Compound & Space group & System & Method & Remark & Result \\
\hline
LaTiAu2Zn & I-4m2 & - & SevenNet-l3i5 (machine-learned potential) & - & lowest optical phonon at the zone centre (negative if imaginary) 51.72 cm⁻¹ \\
BaCaCuGa & R3m & - & DFT-r2SCAN & - & volume 33 Å³/atom \\
NaScS2 & P-3m1 & - & SCAN & - & volume 20 Å³/atom \\
Y2In2Se3S3 & P1 & - & BEEF-vdW & doubtful & hole mass (harmonic mean over directions) 1.160 m_e \\
I2Cl & P1 & - & rVV10 & - & volume 38 Å³/atom \\
ordered GaP0.2Sb0.8 & Cm & - & DFT-r2SCAN & - & mean distance from the P site to its 4 nearest neighbours 2.428 Å \\
MgCdGe2P3As & P1 & - & DFT-HSE06 & - & formation energy -0.3 eV/atom \\
PtIr2Cu3 & P-6m2 & +0.75% biaxial strain in the (0001) plane & DFT-HSE06 & - & calculated band gap 0.0 eV \\
TaTiFe4 & F-43m & - & AM05+SOC & - & magnetic moment 1.0 μB/atom \\
CuO & P4_2/mmc & -1.6% uniaxial strain along [100] & DFT (LDA) & - & lowest optical phonon at the zone centre (negative if imaginary) 178.5 cm⁻¹ \\
ScRhCuAu & Pmmm & on the lattice of ScRhPtAu & DFT-r2SCAN & - & density of states within about 0.2 eV of the Fermi level 0.195 states/eV per atom; mean Fermi velocity 5.673 10⁵ m/s; Drude plasma energy (mean over directions) 3.497 eV; resistivity times mean free path, ρλ (mean over directions) 29.01 10⁻¹⁶ Ω m² \\
PbCdSTe & R3m & - & DFT (LDA) & without LO-TO splitting & highest zone-center phonon 233 cm-1 \\
Ga2AlPSb2 & P3m1 & +2% biaxial strain in the (10-10) plane & HISS & - & volume 26 Å³/atom \\
Hf4RhZn & P4/mmm & +2% biaxial strain in the (001) plane & DFT-r2SCAN & - & density of states within about 0.2 eV of the Fermi level 0.566 states/eV per atom; energy relative to the unstrained cell 9.248 meV/atom; mean in-plane stress, positive in tension 3.857 GPa \\
Cr8N & Fm-3m & - & PBEsol+DMFT & - & calculated band gap 0.0 eV \\
Li6AgAuO2 & P-6m2 & - & r²SCAN50 & - & volume 16 Å³/atom \\